epsilon-InSe [P-6m2], Ir substituting for In (site 2 of 2), 1 in 16
functional: vdW-DF3-opt2
remark: doubtful
substitution energy: 2.52 eV